{"formula": "low-density amorphous InGaZnO4 (5.53 g/cm³)", "case": "O atom (bonded to 2 In, 1 Ga and 1 Zn at 1.86 to 2.30 Å), defect-free, quenched sample 2", "xc": "LAK on r²SCAN geometries", "remark": "such values missed their lab check; a learned potential made the glass", "¹⁷O QCC (C_Q) [MHz]": -0.85}